* In5Al3Pd2Ce in Cm, No. 8: DFT-PBEsol (remark: doubtful) density of states within about 0.4 eV of the Fermi level 0.894 states/eV per atom
* CuNi5Te8 in I-4m2, Zn substituting for Ni (4-fold site), 1 in 10: DFT-HSE06 density of states within about 0.4 eV of the Fermi level 0.495 states/eV per atom
* CuAu in Pmma, No. 51: DFT-HSE06 density of states within about 0.4 eV of the Fermi level 0.220 states/eV per atom
* Y4C5 in Pbam, No. 55: r2SCAN+rVV10 (remark: doubtful: the cell's symmetry or starting geometry may have kept it from a lower structure) density of states within about 0.4 eV of the Fermi level 0.345 states/eV per atom
* Sn2Zn2Ca in P4/nmm, No. 129, Sn_{Ca}^{0} center, 30-atom cell: DFT-r2SCAN density of states within about 0.4 eV of the Fermi level 0.243 states/eV per atom
* Hf5Si3 in P-31m, No. 162, La_{Hf} center (15-fold site), 1 in 30: vdW-DF3-opt2 density of states within about 0.4 eV of the Fermi level 0.512 states/eV per atom
* AuZr3 in P4/mmm, No. 123, Ni_{Au} center, 1 in 8: DFT-PBEsol density of states within about 0.4 eV of the Fermi level 0.830 states/eV per atom
* Pb3CdS4 in Pm-3m: DFT-PBEsol density of states within about 0.4 eV of the Fermi level 0.140 states/eV per atom